Simulation summary

Q: What does r2SCAN+rVV10 give for the reaction NH3 → NH2* + H* (dissociative adsorption) on bare β-Ga2O3(010) (1.37 nm² cell)?
A: The H-O bond length of the newly formed bond in the product is 0.96 Å and the N-Ga bond length of the newly formed bond in the product is 2.01 Å.

Task: estimate the r2SCAN+rVV10 result for the reaction O-Mo(NtBu)2(NMe2)* + H2O → O-Mo(NtBu)(NHtBu)(NMe2)(OH)* (addition across a double bond; following O-H* + Mo(NtBu)2(NMe2)2 → O-Mo(NtBu)2(NMe2)* + HNMe2; the grafted Mo is bonded to one O of the surface) on silanol-terminated SiO₂(101) in the α-cristobalite structure, α_OH = 4.9 OH/nm² (single silanols only) (in-plane supercell area 1.63 nm²).
Answer: H-O bond length of the newly formed bond in the product 1.01 Å